First-principles data

o-HfO2 [#29], Al_Hf center, lowest-energy configuration for each charge state
functional: DD-r2SCAN
remark: not checked against measurements
algebraically smallest eigenvalue of Pij, the elastic dipole tensor, in the -1 charge state with EF at the valence-band edge (positive if the crystal expands): -8.4 eV
middle principal elastic dipole moment at charge -1, Fermi level at VBM (sign convention: positive expands the crystal): -5.9 eV
largest eigenvalue of the defect force-dipole tensor at charge -1, with the Fermi level at the valence band edge (positive when the defect expands the lattice): 3.5 eV

low quartz (SiO2), C_Si–O_i, lowest-energy configuration for each charge state
functional: hybrid DFT (HSE06)
remark: not checked against measurements
lowest principal value of the force dipole tensor at defect charge q = 0 (positive when it dilates the crystal): -9.7 eV
middle principal value of the elastic dipole tensor Pij at q = 0 (positive = expands the crystal): -5.5 eV
highest principal component of the elastic dipole tensor, P_max (charge state 0, positive for expansion of the host): 9.7 eV

cubic Sc2O3, N_O center, lowest-energy configuration for each charge state
functional: DD-r2SCAN
remark: not checked against measurements
algebraically smallest eigenvalue of Pij, the elastic dipole tensor, in the -1 charge state with EF at the valence-band edge (positive if the crystal expands): 3.1 eV
middle principal elastic dipole moment at charge -1, Fermi level at VBM (sign convention: positive expands the crystal): 3.4 eV
largest eigenvalue of the defect force-dipole tensor at charge -1, with the Fermi level at the valence band edge (positive when the defect expands the lattice): 5.1 eV

ZrSiO4 [I41/amd], F on O's site next to interstitial H, in its lowest form at each charge
functional: hybrid DFT (HSE06)
remark: the pair may not be bound; not checked against measurements
algebraically smallest eigenvalue of Pij, the elastic dipole tensor, in the +2 charge state with EF at the valence-band edge (positive if the crystal expands): -1.7 eV
middle principal elastic dipole moment at charge +2, Fermi level at VBM (sign convention: positive expands the crystal): 7.1 eV
largest eigenvalue of the defect force-dipole tensor at charge +2, with the Fermi level at the valence band edge (positive when the defect expands the lattice): 13.8 eV

InGaZnO4 [#10], N_O–N_O, ordered cations, ground-state configuration in each charge state
functional: DD-r2SCAN
remark: the pair may not be bound; not checked against measurements
algebraically smallest eigenvalue of Pij, the elastic dipole tensor, in the -2 charge state with EF at the valence-band edge (positive if the crystal expands): -1.5 eV
middle principal elastic dipole moment at charge -2, Fermi level at VBM (sign convention: positive expands the crystal): 6.8 eV
largest eigenvalue of the defect force-dipole tensor at charge -2, with the Fermi level at the valence band edge (positive when the defect expands the lattice): 7.4 eV

α-Al2O3, C_Al–F_O, lowest-energy configuration for each charge state
functional: DFT (r2SCAN)
remark: not checked against measurements
lowest principal value of the force dipole tensor at defect charge q = 0 (positive when it dilates the crystal): -1.6 eV
middle principal value of the elastic dipole tensor Pij at q = 0 (positive = expands the crystal): -0.6 eV
highest principal component of the elastic dipole tensor, P_max (charge state 0, positive for expansion of the host): 6.4 eV

C [Fd-3m], Ir on C's site, in its lowest form at each charge
functional: DFT (r2SCAN)
algebraically smallest eigenvalue of Pij, the elastic dipole tensor, in the -1 charge state with EF at the valence-band edge (positive if the crystal expands): 36.3 eV
middle principal elastic dipole moment at charge -1, Fermi level at VBM (sign convention: positive expands the crystal): 36.3 eV
largest eigenvalue of the defect force-dipole tensor at charge -1, with the Fermi level at the valence band edge (positive when the defect expands the lattice): 51.0 eV

Si, Zn_Si–V_Si, lowest-energy configuration for each charge state
functional: DD-r2SCAN
algebraically smallest eigenvalue of Pij, the elastic dipole tensor, in the -1 charge state with EF at the valence-band edge (positive if the crystal expands): -24.4 eV
middle principal elastic dipole moment at charge -1, Fermi level at VBM (sign convention: positive expands the crystal): -13.7 eV
largest eigenvalue of the defect force-dipole tensor at charge -1, with the Fermi level at the valence band edge (positive when the defect expands the lattice): -6.3 eV

rutile SnO2, Co_i center, in the most stable geometry along its diffusion pathway
functional: DFT (PBEsol)
remark: the supercell may bias an open shell's anisotropy; not checked against measurements
algebraically smallest eigenvalue of Pij, the elastic dipole tensor, in the +2 charge state with EF at the valence-band edge (positive if the crystal expands): 6.2 eV
middle principal elastic dipole moment at charge +2, Fermi level at VBM (sign convention: positive expands the crystal): 7.7 eV
largest eigenvalue of the defect force-dipole tensor at charge +2, with the Fermi level at the valence band edge (positive when the defect expands the lattice): 14.1 eV

C54 TiSi2 [Fddd], N on Si's site
functional: RPBE
remark: not checked against measurements
lowest eigenvalue of the elastic dipole tensor (positive for lattice expansion): -11.3 eV
second-largest principal component of the elastic dipole tensor (positive if the defect expands the lattice): -3.4 eV
largest principal value of the elastic dipole tensor (positive for lattice expansion): 0.9 eV

alpha-Ti [#194], Ga_Ti center
functional: RPBE
remark: the same calculation in PBEsol missed its lab check
lowest eigenvalue of the elastic dipole tensor (positive for lattice expansion): -2.7 eV
second-largest principal component of the elastic dipole tensor (positive if the defect expands the lattice): -2.7 eV
largest principal value of the elastic dipole tensor (positive for lattice expansion): -1.5 eV

cubic In2O3, Tc_In center, lowest-energy configuration for each charge state
functional: DD-r2SCAN
remark: the supercell may bias an open shell's anisotropy; not checked against measurements
algebraically smallest eigenvalue of Pij, the elastic dipole tensor, in the +1 charge state with EF at the valence-band edge (positive if the crystal expands): -5.7 eV
middle principal elastic dipole moment at charge +1, Fermi level at VBM (sign convention: positive expands the crystal): -5.7 eV
largest eigenvalue of the defect force-dipole tensor at charge +1, with the Fermi level at the valence band edge (positive when the defect expands the lattice): -4.5 eV

HfZrO4 [Pc], Al on Zr's site next to a vacancy of O, an ordered alloy, in its lowest form at each charge
functional: DFT (r2SCAN)
remark: not checked against measurements
algebraically smallest eigenvalue of Pij, the elastic dipole tensor, in the -1 charge state with EF at the valence-band edge (positive if the crystal expands): -15.1 eV
middle principal elastic dipole moment at charge -1, Fermi level at VBM (sign convention: positive expands the crystal): -11.4 eV
largest eigenvalue of the defect force-dipole tensor at charge -1, with the Fermi level at the valence band edge (positive when the defect expands the lattice): 0.2 eV

Au, Al_Au–V_Au, in the most stable geometry along its diffusion pathway
functional: RPBE
remark: a rival form or path lies close; the same calculation in PBEsol missed its lab check
lowest eigenvalue of the elastic dipole tensor (positive for lattice expansion): -8.4 eV
second-largest principal component of the elastic dipole tensor (positive if the defect expands the lattice): -7.9 eV
largest principal value of the elastic dipole tensor (positive for lattice expansion): -7.9 eV

α-quartz GeO2 [#152], V_Ge–H_i, lowest-energy configuration for each charge state
functional: DD-r2SCAN
remark: the supercell may bias an open shell's anisotropy; not checked against measurements
lowest principal value of the force dipole tensor at defect charge q = 0 (positive when it dilates the crystal): -11.2 eV
middle principal value of the elastic dipole tensor Pij at q = 0 (positive = expands the crystal): -2.4 eV
highest principal component of the elastic dipole tensor, P_max (charge state 0, positive for expansion of the host): 7.1 eV

Si2N2O [Cmc21], interstitial Sn, in the lowest form on its migration path
functional: DFT (PBEsol)
remark: not checked against measurements
lowest principal value of the force dipole tensor at defect charge q = 0 (positive when it dilates the crystal): 6.9 eV
middle principal value of the elastic dipole tensor Pij at q = 0 (positive = expands the crystal): 11.3 eV
highest principal component of the elastic dipole tensor, P_max (charge state 0, positive for expansion of the host): 13.7 eV

α-MoSi2 [#139], Hf_Mo center
functional: DFT (r2SCAN)
remark: not checked against measurements
lowest eigenvalue of the elastic dipole tensor (positive for lattice expansion): 7.0 eV
second-largest principal component of the elastic dipole tensor (positive if the defect expands the lattice): 7.0 eV
largest principal value of the elastic dipole tensor (positive for lattice expansion): 14.9 eV

wurtzite GaN [P63mc], F on N's site next to interstitial H, in its lowest form at each charge
functional: DFT (r2SCAN)
remark: the pair may not be bound; not checked against measurements
algebraically smallest eigenvalue of Pij, the elastic dipole tensor, in the +3 charge state with EF at the valence-band edge (positive if the crystal expands): 10.9 eV
middle principal elastic dipole moment at charge +3, Fermi level at VBM (sign convention: positive expands the crystal): 17.9 eV
largest eigenvalue of the defect force-dipole tensor at charge +3, with the Fermi level at the valence band edge (positive when the defect expands the lattice): 20.8 eV

4H-SiC, C_Si–O_C, lowest-energy configuration for each charge state
functional: DFT (r2SCAN)
remark: not checked against measurements
algebraically smallest eigenvalue of Pij, the elastic dipole tensor, in the +1 charge state with EF at the valence-band edge (positive if the crystal expands): -22.4 eV
middle principal elastic dipole moment at charge +1, Fermi level at VBM (sign convention: positive expands the crystal): -16.5 eV
largest eigenvalue of the defect force-dipole tensor at charge +1, with the Fermi level at the valence band edge (positive when the defect expands the lattice): 5.7 eV

β-Si3N4 [#176], Ag_i center, lowest-energy configuration for each charge state
functional: DD-r2SCAN
remark: not checked against measurements
algebraically smallest eigenvalue of Pij, the elastic dipole tensor, in the -1 charge state with EF at the valence-band edge (positive if the crystal expands): 3.5 eV
middle principal elastic dipole moment at charge -1, Fermi level at VBM (sign convention: positive expands the crystal): 7.1 eV
largest eigenvalue of the defect force-dipole tensor at charge -1, with the Fermi level at the valence band edge (positive when the defect expands the lattice): 15.6 eV

theta-CuAl2 [I4/mcm], Li on Al's site
functional: DFT (PBEsol)
remark: not checked against measurements
lowest eigenvalue of the elastic dipole tensor (positive for lattice expansion): -1.9 eV
second-largest principal component of the elastic dipole tensor (positive if the defect expands the lattice): -0.7 eV
largest principal value of the elastic dipole tensor (positive for lattice expansion): 1.3 eV

monoclinic ZrO2 [P21/c], Ag on Zr's site, in its lowest form at each charge
functional: hybrid DFT (HSE06)
remark: not checked against measurements
algebraically smallest eigenvalue of Pij, the elastic dipole tensor, in the -3 charge state with EF at the valence-band edge (positive if the crystal expands): 5.6 eV
middle principal elastic dipole moment at charge -3, Fermi level at VBM (sign convention: positive expands the crystal): 15.8 eV
largest eigenvalue of the defect force-dipole tensor at charge -3, with the Fermi level at the valence band edge (positive when the defect expands the lattice): 23.4 eV

fluorite-type CoSi2, vanadium substituting for Co
functional: RPBE
remark: not checked against measurements
lowest eigenvalue of the elastic dipole tensor (positive for lattice expansion): 0.0 eV
second-largest principal component of the elastic dipole tensor (positive if the defect expands the lattice): 12.1 eV
largest principal value of the elastic dipole tensor (positive for lattice expansion): 12.1 eV

cubic Y2O3 [Ia-3], interstitial Al, in the lowest form on its migration path
functional: hybrid DFT (HSE06)
remark: not checked against measurements
algebraically smallest eigenvalue of Pij, the elastic dipole tensor, in the +3 charge state with EF at the valence-band edge (positive if the crystal expands): 13.8 eV
middle principal elastic dipole moment at charge +3, Fermi level at VBM (sign convention: positive expands the crystal): 14.9 eV
largest eigenvalue of the defect force-dipole tensor at charge +3, with the Fermi level at the valence band edge (positive when the defect expands the lattice): 17.9 eV

Ir, Ti_Ir–V_Ir, in the most stable geometry along its diffusion pathway
functional: DFT (PBEsol)
remark: a rival form or path lies close; this method missed its lab check
lowest eigenvalue of the elastic dipole tensor (positive for lattice expansion): -13.2 eV
second-largest principal component of the elastic dipole tensor (positive if the defect expands the lattice): -11.0 eV
largest principal value of the elastic dipole tensor (positive for lattice expansion): -10.1 eV

zinc-blende SiGe [F-43m], P on Si's site next to interstitial H, an ordered alloy, in its lowest form at each charge
functional: DD-r2SCAN
remark: not checked against measurements
lowest principal value of the force dipole tensor at defect charge q = 0 (positive when it dilates the crystal): 0.2 eV
middle principal value of the elastic dipole tensor Pij at q = 0 (positive = expands the crystal): 0.2 eV
highest principal component of the elastic dipole tensor, P_max (charge state 0, positive for expansion of the host): 2.6 eV

BN [F-43m], Mn on B's site, in its lowest form at each charge
functional: hybrid DFT (HSE06)
remark: the spin is unsure; not checked against measurements
algebraically smallest eigenvalue of Pij, the elastic dipole tensor, in the +1 charge state with EF at the valence-band edge (positive if the crystal expands): 19.9 eV
middle principal elastic dipole moment at charge +1, Fermi level at VBM (sign convention: positive expands the crystal): 19.9 eV
largest eigenvalue of the defect force-dipole tensor at charge +1, with the Fermi level at the valence band edge (positive when the defect expands the lattice): 23.1 eV

AlN, B_Al–Si_Al, lowest-energy configuration for each charge state
functional: DFT (r2SCAN)
remark: not checked against measurements
algebraically smallest eigenvalue of Pij, the elastic dipole tensor, in the -1 charge state with EF at the valence-band edge (positive if the crystal expands): -13.1 eV
middle principal elastic dipole moment at charge -1, Fermi level at VBM (sign convention: positive expands the crystal): -10.0 eV
largest eigenvalue of the defect force-dipole tensor at charge -1, with the Fermi level at the valence band edge (positive when the defect expands the lattice): 5.7 eV

rhombohedral perovskite LaAlO3, V_La–V_O, lowest-energy configuration for each charge state
functional: HSEsol
remark: rough, as the host's stress is far from linear; the supercell may bias an open shell's anisotropy; not checked against measurements
lowest principal value of the force dipole tensor at defect charge q = 0 (positive when it dilates the crystal): -4.2 eV
middle principal value of the elastic dipole tensor Pij at q = 0 (positive = expands the crystal): -0.2 eV
highest principal component of the elastic dipole tensor, P_max (charge state 0, positive for expansion of the host): 2.2 eV

Rh, Mg_Rh–V_Rh, in the most stable geometry along its diffusion pathway
functional: DFT (PBEsol)
remark: this method missed its lab check
lowest eigenvalue of the elastic dipole tensor (positive for lattice expansion): -6.3 eV
second-largest principal component of the elastic dipole tensor (positive if the defect expands the lattice): -4.7 eV
largest principal value of the elastic dipole tensor (positive for lattice expansion): -2.8 eV

hexagonal La2O3, Co_La center, lowest-energy configuration for each charge state
functional: hybrid DFT (HSE06)
remark: the supercell may bias an open shell's anisotropy; not checked against measurements
algebraically smallest eigenvalue of Pij, the elastic dipole tensor, in the -1 charge state with EF at the valence-band edge (positive if the crystal expands): -4.1 eV
middle principal elastic dipole moment at charge -1, Fermi level at VBM (sign convention: positive expands the crystal): -3.9 eV
largest eigenvalue of the defect force-dipole tensor at charge -1, with the Fermi level at the valence band edge (positive when the defect expands the lattice): 1.5 eV

Cu2O [Pn-3m], Zn on Cu's site, in its lowest form at each charge
functional: hybrid DFT (HSE06)
remark: not checked against measurements
algebraically smallest eigenvalue of Pij, the elastic dipole tensor, in the +1 charge state with EF at the valence-band edge (positive if the crystal expands): 1.7 eV
middle principal elastic dipole moment at charge +1, Fermi level at VBM (sign convention: positive expands the crystal): 1.7 eV
largest eigenvalue of the defect force-dipole tensor at charge +1, with the Fermi level at the valence band edge (positive when the defect expands the lattice): 2.9 eV